Calculated properties

According to r2SCAN on r2SCAN+rVV10 geometries, a surface Si atom (bonded to 2 Si, and to O of the adsorbate; 0.3 Å above the adsorbate-free surface's top heavy atom) beside reacted MoO2Cl2 (split into ClMoO2 (on Si) and Cl (on Si)) on unpassivated Si(111) surface in the 2×2 adatom–rest-atom structure (surface concentration Γ = 0.65 nm⁻²) (remark: the real surface's full reconstruction is left out; other products may be lower) has a Bader effective charge of silicon in the ground state of 0.86 e. At the HSE06 level, an interstitial Fe atom (Fe_i) in alpha-alumina (total magnetization (μB): 0 for q = +2, 1 for q = +1, metastable minimum for q = +1) (remark: the spin is unsure; a lower electronic state was found; such values missed their lab check) shows a Franck–Condon energy E_FC in final charge state +2, from the ground-state geometry of initial charge state +1 of 1.61 eV, an electron–phonon coupling strength (Huang–Rhys factor) in charge state +2, from the geometry of charge state +1 of 19, a ħΩ (charge +2, +2/+1 configuration coordinate) of 78 meV, a Franck–Condon energy E_FC in final charge state +1, from the ground-state geometry of initial charge state +2 of 1.65 eV, an electron–phonon coupling strength (Huang–Rhys factor) in charge state +1, from the geometry of charge state +2 of 20 and a ħΩ (charge +1, +2/+1 configuration coordinate) of 76 meV.